Calculated properties

When Eu2V2O7 in C2/m is calculated with r²SCAN, the net magnetic moment μ is 1.3 Bohr magnetons per atom.
When Fe$_{12}$LaB$_{6}$ in R-3m is calculated with r²SCAN, the net magnetic moment μ is 1.4 Bohr magnetons per atom.
We ran r²SCAN on IrSr$_{3}$Rb$_{3}$O$_{8}$ in R-3m and found that its net magnetic moment μ is 0.1 Bohr magnetons per atom.
We ran r²SCAN on Pu$_{2}$CaF$_{7}$ in R-3m and found that its net magnetic moment μ is 1.1 Bohr magnetons per atom.
When MgV3O8 in Cm is calculated with r²SCAN+U, the net magnetic moment μ is 0.1 Bohr magnetons per atom.
We ran r²SCAN on CrZrB$_{4}$ in Pbam and found that its net magnetic moment μ is 0.0 Bohr magnetons per atom.
When ZrNi$_{2}$Te$_{3}$ in P2$_{1}$/m is calculated with r²SCAN+rVV10, the net magnetic moment μ is 0.1 Bohr magnetons per atom.
When VTaTi$_{2}$C$_{4}$ in P2/m is calculated with r²SCAN, the net magnetic moment μ is 0.0 Bohr magnetons per atom.
We ran r²SCAN on Au$_{2}$PdFe in P4/mmm and found that its net magnetic moment μ is 0.8 Bohr magnetons per atom.
When MnVP$_{4}$O$_{14}$ in P1 is calculated with r²SCAN+U, the net magnetic moment μ is 0.2 Bohr magnetons per atom.
We ran r²SCAN+U+rVV10 on VCaTlCl$_{6}$ in P312 and found that its net magnetic moment μ is 0.2 Bohr magnetons per atom.
When Mn$_{2}$Sr$_{2}$OSe$_{2}$F$_{2}$ in I4/mmm is calculated with r²SCAN, the net magnetic moment μ is 0.0 Bohr magnetons per atom.
We ran r²SCAN+rVV10 on C$_{14}$H$_{28}$CuN$_{2}$O$_{12}$S$_{2}$ in P-1 and found that its net magnetic moment μ is 0.0 Bohr magnetons per atom.
When BiTi$_{2}$Sb in Pbcm is calculated with r²SCAN, the net magnetic moment μ is 0.0 Bohr magnetons per atom.
When Ir$_{6}$Co$_{5}$V in Immm is calculated with r²SCAN, the net magnetic moment μ is 0.0 Bohr magnetons per atom.
When MnI$_{3}$ in C2/m is calculated with r²SCAN+U+rVV10, the net magnetic moment μ is 1.0 Bohr magnetons per atom.
We ran r²SCAN+rVV10 on PdK$_{2}$Br$_{5}$ in I4mm and found that its net magnetic moment μ is 0.0 Bohr magnetons per atom.
We ran r²SCAN on Al$_{4}$Fe$_{5}$Cr in P4/mmm and found that its net magnetic moment μ is 0.0 Bohr magnetons per atom.
We ran r²SCAN on Cu3GaF8 in C2 and found that its net magnetic moment μ is 0.2 Bohr magnetons per atom.
We ran r²SCAN+U on PuBaF$_{6}$ in R-3m and found that its net magnetic moment μ is 0.5 Bohr magnetons per atom.
When WSe$_{6}$AtCl$_{6}$ in P-1 is calculated with r²SCAN+rVV10, the net magnetic moment μ is 0.0 Bohr magnetons per atom.
When IrMnMoSi in F-43m is calculated with r²SCAN, the net magnetic moment μ is 0.5 Bohr magnetons per atom.
When PdRhCo in Cmcm is calculated with r²SCAN, the net magnetic moment μ is 1.2 Bohr magnetons per atom.
When Ga$_{2}$ZnBa$_{2}$ in Immm is calculated with r²SCAN, the net magnetic moment μ is 0.1 Bohr magnetons per atom.